Simulation summary

cubic K2O6SbTa in Fm-3m was studied in PBEsol, where its electron effective mass equals 0.36 m₀.